Simulation summary

With RPBE, we obtain for a Si dangling bond (backed by three Si, a model of the Pb1 centre) near the interface of model 2 of the SiO₂/Si(001) interface (1.1 Å into the Si from interface 2, total charge 0, reaction: Si• + HF → Si-F + H) (remark: one path at one site in one model; the released atom ends up bonded, not free; an end point may not be fully relaxed; not checked against measurements) a forward reaction barrier of 1.13 eV.

Calculations on a normal Si-O bond near the interface of (001) monoclinic HfO₂ on amorphous SiO₂ (0.6 Å into the amorphous SiO2 from interface 1, total charge 0, reaction: Si-O + HF → Si-F + H-O) with HISS (remark: one path at one site in one model; the bonds that change differ from those named; an end point may not be fully relaxed; not checked against measurements) yield a forward reaction barrier of 1.88 eV, an activation energy of the reverse reaction of 1.12 eV and a reaction energy, ΔE of 0.77 eV.